DFT results

When one impact of a neutral 25 eV He atom on pristine tungsten (100) surface (incident along the normal, on a line that passes 0.81 Å from W at the top and 1.67 Å from W 1.5 Å below the top, slab at 0 K) is calculated with r2SCAN molecular dynamics (remark: one trajectory, not a mean), the depth of the lowest point of the He trajectory below the topmost target atom (negative above it) is 0.79 angstrom, the minimum projectile–W separation during the impact is 1.06 angstrom and the maximum recoil energy of any W target atom is 2.63 eV.